Calculated properties

Q: What does BLYP give for a 2D sheet of Sb3GaS4Te2 (remark: doubtful)?
A: The electron affinity is 4.09 eV.

Q: What does GGA-PBEsol give for trigonal CaMgTe2 in P3m1, No. 156 (+1.2% biaxial strain in the (0001) plane)?
A: The lattice constant a is 4.796 Å and the lattice constant c is 7.717 Å.

Q: What does PW91 give for ScInN2 in I41/amd?
A: The energy of formation is -0.98 eV/atom.

Task: estimate the GGA-PBEsol result for tetragonal LaYAl2O6 in I-42m, No. 121.
Answer: calculated band gap 3.61 eV

Q: What does PBE0 give for the point defect N(O) (next to 2 Nb) in orthorhombic K2SbNbO6 in Amm2, No. 38 (with 16.7% nitrogen)?
A: The net spin moment of the cell is 1 μB and the largest spin moment on one atom is 0.637 μB.

Task: estimate the r²SCAN result for In substituting for Al (next to 9 Al and 5 Ru) in Ru2Al3 in I4/mmm (1 in 27).
Answer: substitution energy 1.96 eV

Q: What does rev-vdW-DF2 give for a (0001)-oriented surface of β-Si3N4 (7.3 Å thin film)?
A: The electron affinity is 4.05 eV.
In experiments on Si3N4 (amorphous), the electron affinity is 2 eV.

Task: estimate the HSE06+D3(BJ) result for trigonal In3ScAl2N6 in P31m, No. 157.
Answer: calculated widest gap near the Fermi level 2.416 eV and calculated gap between filled and empty levels 2.416 eV

Task: estimate the GGA-PBEsol result for In substituting for Si in Ge5Si in P3m1 (1 in 4).
Answer: lattice constant a 4.008 Å, lattice constant c 9.836 Å, mean distance from the doped site to its 4 nearest neighbours 2.572 Å and change in volume per atom 2.444 %

Q: What does revPBE+D3(BJ) give for As2Se3 in C2/m?
A: The mean electron mass is 0.21 m_e.
Experiment gives As2Se3 (phase not stated) an electron mass of 0.36 m_e.

Q: What does WC give for a (101)-oriented film of NiFe (≈8-Å-thick layer)?
A: The calculated band gap is 0.00 eV.

Q: What does GGA-PBEsol give for a (11-20)-oriented surface of rhombohedral LiNbS3 in R-3, No. 148 (6.1 Å thin film)?
A: The ionization energy is 6.42 eV.

Q: What does LDA give for monoclinic SnGeSi in Cm, No. 8?
A: The volume is 25.1 Å³/atom.

Q: What does HSE06@PBE give for a (11-20)-oriented surface of rhombohedral BiGaO3 in R3c, No. 161 (11.0 Å thin film)?
A: The ionization energy is 7.33 eV.

Task: estimate the SevenNet-0 (machine-learned potential) result for A15 Nb3Bi.
Answer: bulk modulus 122 GPa

Task: estimate the HSE result for Sb substituting for Se in Mg6S5Se in P3m1 (1 in 4) (remark: doubtful).
Answer: calculated widest gap near the Fermi level 1.478 eV, net spin moment of the cell 1 μB and largest spin moment on one atom 0.347 μB

Q: What does PET-OMAD-S (machine-learned potential) give for SnGeC2 in R3m?
A: The bulk modulus is 148 GPa.

Task: estimate the HSE06@PBE result for a (111)-oriented surface of vacancy-ordered double perovskite Cs2TeCl6 (6.0 Å thin film).
Answer: electron affinity 2.97 eV

Task: estimate the GGA-PBE result for orthorhombic Cs2Y2Cd2TeSe5 in Amm2, No. 38.
Answer: volume 34.4 Å³/atom

Q: What does GGA-PBEsol give for a (110)-oriented surface of tetragonal InAlN2 in I-42d, No. 122 (10.1 Å thin film)?
A: The electron affinity is 4.47 eV.

Q: What does MACE-MPA-0 (machine-learned potential) give for monoclinic Ga3AlAs3Sb in Cm, No. 8?
A: The volume is 25.0 Å³/atom.

Q: What does r²SCAN give for a (001)-oriented surface of monoclinic FePtSi2 in P2_1, No. 4 (14.0 Å thin film) (remark: doubtful: it includes the strain energy of another functional's geometry)?
A: The surface energy is 1.59 J/m2.

Task: estimate the GGA-PBEsol result for the point defect Va(Ag)^0 in tetragonal CsAgF3 in I4/mcm, No. 140 (cell size N_atoms = 30).
Answer: density of states within about 0.4 eV of the Fermi level 0.243 states/eV per atom

Q: What does GGA-PBEsol give for the point defect Va(Al)^0 (site 2 of 2) in thiogallate-type CdAl2S4 (cell size N_atoms = 35)?
A: The mean outward shift of the defect site's first shell of neighbours is -0.010 Å and the largest shift of a host atom is 0.088 Å.